Calculated properties

sodium antimony hexafluoride in R-3
functional: DFT-r2SCAN
high-frequency dielectric constant: 1.93

V<sub>2</sub>Ni in I4/mcm
functional: DFT-r2SCAN
density ρ: 7.01 g/cm³
energy above the lowest-energy combination of other phases: 105 meV atom⁻¹
cohesive energy: 4.74 eV/atom
total density of states (TDOS) at E<sub>F</sub>: 0.97 per eV per atom

Cs<sub>2</sub>NiP in P2<sub>1</sub>/m
functional: DFT-PBEsol
net magnetic moment μ: 0.00 Bohr magnetons per atom

Sc<sub>7</sub>Zr<sub>8</sub>Al<sub>5</sub> in P4/m
functional: DFT-r2SCAN
remark: the magnetic order is undecided
net magnetic moment μ: 0.09 Bohr magnetons per atom

B19 TiPd
functional: r2SCAN, from the optical spectrum
plasma frequency of the Drude term: 3.86 eV

Ir<sub>2</sub>CoAl in Fm-3m
functional: DFT-r2SCAN
formation energy per atom: -0.44 eV/atom

MgPdP in F-43m
functional: DFT-r2SCAN
mean atomic volume: 16.9 Å³/atom

Li<sub>6</sub>Ba<sub>2</sub>Cd in P4/mmm
functional: DFT-r2SCAN
frequency of the softest optical mode at the Brillouin-zone center: 24 cm⁻¹
frequency of the highest optical mode at q = 0 neglecting LO–TO splitting: 349 cm⁻¹
Ba vibrational wavenumber (in phase with its own images): 55 cm⁻¹

SrAcAlO<sub>4</sub> in C2/m
functional: r2SCAN, of the electrons alone, at long wavelengths
refractive index: 1.964
double refraction: 0.018

Ga<sub>3</sub>IrTeS<sub>2</sub> in Cm
functional: r2SCAN+rVV10
mean atomic volume: 19.9 Å³/atom

CaMgSn<sub>2</sub> in P4/mmm
functional: DFT-PBEsol
mean atomic volume: 24.6 Å³/atom

Mg<sub>2</sub>Ga<sub>2</sub>Se<sub>5</sub> in Imm2
functional: DFT-r2SCAN
density ρ: 4.12 g/cm³
energy above the lowest-energy combination of other phases: 49 meV atom⁻¹
cohesive energy: 3.42 eV/atom